Computed values

Formula	Space group	System	Functional	Remark	Result	experiment
NiPd2CuSn4	C2/m	+2.4% uniaxial strain along [001], other dimensions held	r2SCAN	-	density of states N(E) averaged over approximately E_F ± 0.2 eV 0.462 states/eV per atom; total energy per atom referenced to zero strain 4.659 meV atom⁻¹; uniaxial normal stress (compression negative) 3.166 GPa	-
LaYO3	R-3	under 9 GPa	HSE06	-	a-axis lattice constant 5.894 Å; lattice parameter c 14.84 Å; calculated density 6.154 g/cm³; avg. NN distance r_NN 2.229 Å; minimum distance from O to its nearest neighbors 2.206 Å; maximum distance from O to its first-shell neighbors 2.471 Å	-
Hf2Zr2NbN5	R-3m	-	PBEsol	-	frequency of the lowest Γ-point optical mode (negative values denote imaginary frequencies) 86.82 cm-1	-
WP4	C2/c	-	SevenNet-0 (machine-learned potential)	-	polycrystalline shear modulus in the Voigt-Reuss-Hill approximation 14.13 GPa; Hill-averaged Young's modulus 40.70 GPa; Poisson's ratio (Hill) 0.440; longitudinal sound speed in the polycrystalline material 4.577 km/s; S-wave velocity of the polycrystalline material 1.501 km/s; θ_D from the mean sound velocity 200.6 K	-
Fe2CoCuB4	Imm2	ε_[100] = -2.4%, uniaxial	AM05	-	net magnetization 0.17 μ_B/atom	-
La4SbP2Se	P2/m	-	MACE-MPA-0 (machine-learned potential)	-	frequency of the lowest Γ-point optical mode (negative values denote imaginary frequencies) 70.23 cm-1	-
B20 CoSi	P2_13	ε_[111] = -1%, uniaxial	PBEsol+DMFT	-	largest persistent d-electron local moment in the paramagnet 0.057 μ_B; maximum short-time (τ = 0) d-shell moment 1.313 μ_B; effective mass enhancement 1.265	-
Rb2Pt3S4	Fmmm	biaxial ε_∥ = -2%, (001) plane	r2SCAN	doubtful	harmonic mean of the directional hole effective masses 1.147 mₑ	-
UPdSb2	P4/nmm	-	HSE06	-	enthalpy of formation -0.89 eV/atom	-
V3Al	P4/mmm	-	HSEsol	-	calculated energy band gap 0.00 eV	V3Al (phase not stated): band gap = 0 eV (a metal, no gap)
Ag3CuAl6	P3m1	-	r2SCAN	-	mean atomic volume 16.8 A^3/atom	-
Ti3PtAu2	P4/mmm	-	r2SCAN+SOC	-	calculated energy band gap 0.00 eV	-